## Pb4SSe3 [P4/mmm], (110) surface, 15.1 Å film
DFT (PBEsol) results
surface energy σ: 0.26 J m⁻²

## In-Co compound InCo [Pm-3m], (110) surface plane, 13.0 Å film
PET-OMat-S (machine-learned potential) results
surface energy σ: 1.02 J m⁻²

## WAlN<sub>2</sub> (tungsten aluminum nitride) [P3m1], (11-20) surface plane, 5.9 Å film
DFT (PBEsol) results
surface energy σ: 1.52 J m⁻²

## InAs (indium arsenide) [Pa-3], (001) surface plane, 3.8 Å film
r2SCAN meta-GGA results
surface energy σ: 0.32 J m⁻²
measured: InAs (F-43m): surface energy 0.43 J/m² (single crystal, (110) face, indentation)

## TiSiC<sub>2</sub> (11-20) [R3m], 4.8 Å film
DFT (PBE) results
surface energy σ: 2.06 J m⁻²

## A7 Sb (0001), 14.7 Å film
DFT (PBEsol) results
surface energy σ: 0.29 J m⁻²

## Ca-Bi compound CaBi<sub>2</sub> [Cmcm], (001) surface plane, 9.1 Å film
PET-OMat-S (machine-learned potential) results
surface energy σ: 0.43 J m⁻²

## ordered CdSe<sub>0.5</sub>Te<sub>0.5</sub> (11-20) [P3m1], 9.1 Å film
PBE+D3 results
remark: doubtful: it includes the strain energy of another functional's geometry
surface energy σ: 0.31 J m⁻²

## YSc<sub>4</sub>N<sub>5</sub> (yttrium scandium nitride) [C2/m], (100) surface plane, 18.8 Å film
revPBE results
remark: doubtful: it includes the strain energy of another functional's geometry
surface energy σ: 2.79 J m⁻²

## Nb-W-Mo compound NbWMo [Fmm2], (010) surface plane, 4.5 Å film
DFT (PBE) results
remark: doubtful: it includes the strain energy of another functional's geometry
surface energy σ: 2.76 J m⁻²

## Co<sub>2</sub>NiSi<sub>6</sub> (cobalt nickel silicide) [Immm], (100) surface plane, 3.8 Å film
SevenNet-l3i5 (machine-learned potential) results
surface energy σ: 1.55 J m⁻²

## Ba-Sn compound Ba<sub>2</sub>Sn [Pnma], (010) surface plane, 5.5 Å film
DFT (PBEsol) results
surface energy σ: 0.43 J m⁻²

## Si<sub>2</sub>CGe (11-20) [P6<sub>3</sub>mc], 6.9 Å film
PET-OMat-S (machine-learned potential) results
surface energy σ: 0.35 J m⁻²

## LiYGa4 [P-6m2], (11-20) surface, 4.4 Å film
DFT (PBE) results
surface energy σ: 0.91 J m⁻²

## β-SrSi2 [I41/amd], (110) surface, 7.8 Å film
r2SCAN meta-GGA results
surface energy σ: 0.73 J m⁻²

## ordered Mg<sub>0.2</sub>Cd<sub>0.4</sub>Zn<sub>0.4</sub>Te (010) [Imm2], 8.9 Å film
DFT (PBEsol) results
surface energy σ: 0.30 J m⁻²